DFT (r2SCAN) predicts that Mo3Co [#123] has a net magnetic moment μ of 0.62 Bohr magnetons per atom. DFT-PBE predicts that Fe9Pt2Pd [#123] ((100) biaxial strain, ε_∥ = +4.5%, ε_⊥ = 0) has a net magnetic moment μ of 2.22 Bohr magnetons per atom. DFT-PBE predicts that Cr2HfCN2 [#139] (+2.25% shear, axes [110] and [001]) (remark: not the ground state) has a net magnetic moment μ of 0.88 Bohr magnetons per atom. DFT (r2SCAN) predicts that NiSn2O5 [#63] has a net magnetic moment μ of 0.00 Bohr magnetons per atom. PBE+U gives BaCr2O4 [#31] a net magnetic moment μ of 0.00 Bohr magnetons per atom. DFT-PBEsol predicts that a sheet of RuFeCS has a net magnetic moment μ of 0.18 Bohr magnetons per atom. DFT-PBEsol gives LaPrCF [R3m] a net magnetic moment μ of 0.50 Bohr magnetons per atom. DFT-PBE gives MnSe (manganese selenide) [#225] (remark: not the ground state) a net magnetic moment μ of 2.27 Bohr magnetons per atom. DFT (r2SCAN) gives Mo2TiVO8 [Pmmm] (remark: doubtful: the cell isn't fully relaxed) a net magnetic moment μ of 0.22 Bohr magnetons per atom. optB86b-vdW predicts that VCrS4 [P-6m2] (on the lattice of MoCrS4) has a net magnetic moment μ of 0.13 Bohr magnetons per atom. DFT (LDA) predicts that MnIn2TiO6 [#187] has a net magnetic moment μ of 0.35 Bohr magnetons per atom. DFT (r2SCAN) predicts that CuCoCrF6 [#102] has a net magnetic moment μ of 0.00 Bohr magnetons per atom. DFT-PBE predicts that CoPtAl2 [#123] (using the CoNiAl2 cell parameters) has a net magnetic moment μ of 0.21 Bohr magnetons per atom. DFT-PBE predicts that IrCo [#166] ((0001) biaxial strain, ε_∥ = -2.25%, ε_⊥ = 0) (remark: not the ground state) has a net magnetic moment μ of 0.77 Bohr magnetons per atom. DFT-PBE predicts that ScCo6Sn4Ge2 [#191] has a net magnetic moment μ of 0.00 Bohr magnetons per atom. DFT-PBEsol gives CoZnOS [#156] (biaxially strained by +1.2% in the (0001) plane) a net magnetic moment μ of 0.74 Bohr magnetons per atom. PW91 gives Ni3CdGe4S8 [#6] a net magnetic moment μ of 0.08 Bohr magnetons per atom. PBE+U gives CsGdMnSe3 [Cmcm] a net magnetic moment μ of 0.00 Bohr magnetons per atom. PW91 predicts that MnPd [#166] (remark: not the ground state) has a net magnetic moment μ of 2.16 Bohr magnetons per atom. DFT-PBE gives V2Co21B6 [#225] a net magnetic moment μ of 0.64 Bohr magnetons per atom. DFT-PBE gives FeZrO3 [#161] a net magnetic moment μ of 0.00 Bohr magnetons per atom. DFT-PBEsol gives Co2Ir [#139] a net magnetic moment μ of 0.00 Bohr magnetons per atom. DFT-PBEsol gives CaRu2ZrO6 [#155] (under 5 GPa) a net magnetic moment μ of 0.18 Bohr magnetons per atom. DFT-PBEsol gives Ru6GeSn [#166] a net magnetic moment μ of 0.29 Bohr magnetons per atom. DFT (LDA) gives MnPtAgSn [#216] (using the MnPtAgGe cell parameters) a net magnetic moment μ of 0.92 Bohr magnetons per atom. PBE+U predicts that Zn2CrGaO5 [#194] has a net magnetic moment μ of 0.33 Bohr magnetons per atom. PBE+U gives Eu3Y7RhCd3 [P63/mmc] a net magnetic moment μ of 0.00 Bohr magnetons per atom. PBE+U gives Eu2Os3Ga10 [#127] a net magnetic moment μ of 0.00 Bohr magnetons per atom. DFT (LDA) gives RuCo [C2/m] a net magnetic moment μ of 0.46 Bohr magnetons per atom. DFT-PBE gives BaCoSO [#63] a net magnetic moment μ of 0.75 Bohr magnetons per atom. DFT-PBE gives Fe3AuZn2 [#164] a net magnetic moment μ of 1.20 Bohr magnetons per atom. rev-vdW-DF2 gives V2WMoTe8 [#156] ((0001) biaxial strain, ε_∥ = +1%, ε_⊥ = 0) a net magnetic moment μ of 0.15 Bohr magnetons per atom.